Calculated properties

1. Au$_2$SnTeS$_2$ [Imm2], (121)-oriented surface: r2SCAN+rVV10 (remark: perhaps lowered by a distortion) surface energy σ 0.32 J m-2
2. HfZr$_3$O [R3], (2$\bar{1}$$\bar{1}$6)-oriented surface: r2SCAN+rVV10 surface energy σ 2.13 J m-2
3. TiNbB$_2$ [Amm2], (001)-oriented surface: r²SCAN surface energy σ 2.72 J m-2
4. HoRuGa$_3$ [Pm$\bar{3}$m], (110)-oriented surface: r2SCAN+rVV10 surface energy σ 1.72 J m-2
5. Y$_{16}$Al$_{15}$RhO$_{48}$ [P$\bar{1}$], (01$\bar{1}$)-oriented surface: r²SCAN surface energy σ 1.72 J m-2
6. SrCo2Al9 [P6/mmm], (10-10) surface, no spin: r²SCAN surface energy σ 1.39 J m-2
7. Y$_4$Ga$_2$O [I4/mmm], (103)-oriented surface: r²SCAN surface energy σ 1.14 J m-2
8. Zr$_2$PtAl$_3$ [R$\bar{3}$m], (21$\bar{3}$1)-oriented surface: r²SCAN surface energy σ 2.00 J m-2
9. ZrBe$_8$Sn$_7$As$_{12}$P$_4$ [P1], (111)-oriented surface: r²SCAN surface energy σ 0.96 J m-2
10. ilmenite CdSnO$_3$, (0001)-oriented surface: r2SCAN+rVV10 surface energy σ 0.90 J m-2
11. LaHo2Si4 [Immm], (100) surface: r²SCAN surface energy σ 1.08 J m-2
12. RuIr2Si2 [P-3m1], (11-20) surface: r²SCAN surface energy σ 2.30 J m-2